DFT results

| Compound | Space group | Case | Theory | Remark | Defect formation energy [eV] |
|---|---|---|---|---|---|
| Hf4CN3 | P4/mmm | neutral N_C, 32-atom cell, chemical potentials of the pure elements | SevenNet-l3i5 (machine-learned potential) | - | -1.45 |
| In6P2AsSb3 | Pm | neutral Sb_In (site 1 of 6), 24-atom cell, chemical potentials of the pure elements | HSE06 | doubtful: it includes the strain energy of another functional's geometry | 1.82 |
| Ga5InP3As3 | Pmm2 | neutral O_i, 24-atom cell, chemical potentials of the pure elements | r2SCAN | - | -1.36 |
| Ca2OsInO6 | P21/c | neutral F interstitial, 40-atom cell, from the pure elements | r2SCAN | not the ground state | -0.47 |
| SnAl3Nb12 | Pmmm | neutral Nb_Al (site 2 of 2), 32-atom cell, chemical potentials of the pure elements | PBEsol | - | 0.19 |
| Zn4S2SeTe | I-4 | neutral S_Se, 32-atom cell, chemical potentials of the pure elements | r2SCAN+SOC | doubtful: it includes the strain energy of another functional's geometry | -0.19 |
| TiW2Al5 | P4/mmm | neutral Al-on-W antisite (next to 12 Al), 32-atom cell, from the pure elements | optB86b-vdW | doubtful: it includes the strain energy of another functional's geometry | 0.30 |
| MoTaS3Se | P3m1 | neutral Mo_S (site 3 of 6), 36-atom cell, chemical potentials of the pure elements | r2SCAN+SOC | doubtful: it includes the strain energy of another functional's geometry | 4.02 |
| Ga6Zr10C | P-31m | neutral B_i, 34-atom cell, chemical potentials of the pure elements | SevenNet-0 (machine-learned potential) | - | -0.95 |
| GaIn7P6Sb2 | Cm | neutral Vac_P (site 4 of 4), 32-atom cell, chemical potentials of the pure elements | PET-MAD-S 1.6+D3(BJ) (machine-learned potential) | - | 2.42 |
| Ti3GeN | Cmcm | neutral Ge_Ti (15-fold site), 30-atom cell, chemical potentials of the pure elements | PBEsol | - | 3.70 |
| SnGe3 | R3m | neutral Ge vacancy (site 3 of 6), 32-atom cell, Ge-rich | r2SCAN+SOC | doubtful: it includes the strain energy of another functional's geometry | 2.43 |
| V4Cr | R-3m | neutral V vacancy (14-fold site), 35-atom cell, V-rich | r2SCAN | - | 3.52 |
| ZrBrCl | - | neutral Br_Cl in a sheet, 36-atom cell, chemical potentials of the pure elements | PBEsol | - | 0.36 |
| Al2Cu3Ni3 | R3m | neutral Al_Cu (next to 4 Al, 1 Cu and 3 Ni), 32-atom cell, chemical potentials of the pure elements | MS-PBEl | doubtful: it includes the strain energy of another functional's geometry | -0.25 |
| CaRh6Ge3Sb | P-6m2 | neutral B interstitial, 33-atom cell, from the pure elements | optB88-vdW | doubtful: it includes the strain energy of another functional's geometry | 1.44 |
| Hg4SSeTe2 | I-42m | neutral Hg vacancy, 32-atom cell, from the pure elements | PET-OMAD-S (machine-learned potential) | - | 1.49 |
| Na2H4AlO4Cl | P4/nmm | neutral Al_Na, 48-atom cell, chemical potentials of the pure elements | PBEsol | doubtful: the cell's symmetry or starting geometry may have kept it from a lower structure | 4.31 |
| Mg2Au3Ag4 | C2/m | neutral Mg interstitial, 36-atom cell, from the pure elements | mBEEF | doubtful: it includes the strain energy of another functional's geometry | 1.25 |
| lithium potassium sulfate (KLiSO4) | P63 | neutral Vac_Li, 42-atom cell, chemical potentials of the pure elements | vdW-DF-C09 | doubtful: it includes the strain energy of another functional's geometry | 5.38 |
| Au4VSc | P4/mmm | neutral Va_V, 24-atom cell, chemical potentials of the pure elements | r2SCAN | - | 1.24 |
| GaIn2Te2Se | I4mm | neutral Vac_Ga, 30-atom cell, chemical potentials of the pure elements | r2SCAN+D3(BJ) | doubtful: it includes the strain energy of another functional's geometry | 0.00 |
| Al2NbZr3C2 | P3m1 | neutral Vac_Al (next to 6 Al, 3 Nb and 3 Zr), 32-atom cell, chemical potentials of the pure elements | PBEsol | - | 3.14 |
| Zn7CdS6Te2 | P3m1 | neutral Vac_S (site 6 of 6), 48-atom cell, chemical potentials of the pure elements | PBEsol | - | 3.54 |